Simulation summary

We ran HISS on an O vacancy with added NH near the interface of amorphous HfO2 on amorphous InGaZn4O7 (0.6 Å into the amorphous InGaZn4O7 from interface 1) (remark: one site in one model; a metastable level in HSE06; the glass itself may hold the carrier; the passivant doesn't stay bonded at the defect; includes a wider rearrangement of the stack; the same calculation in HSE06 missed its lab check) and found that its ε(+4/+3) − E_VBM, a-InGaZn4O7 is 3.35 eV.